Computed values

Task: estimate the r²SCAN result for Ar migration by the interstitial mechanism in Ru2Al3 (I4/mmm) (at the highest saddle for diffusion within the (001) plane, Ar next to 2 Ru and 3 Al).
Answer: nearest Ar–Ru separation 2.16 Å, nearest Ar–Al separation 2.19 Å, distance from Ar to the nearest ideal Ru lattice site 1.59 Å and jump length of Ar 2.18 Å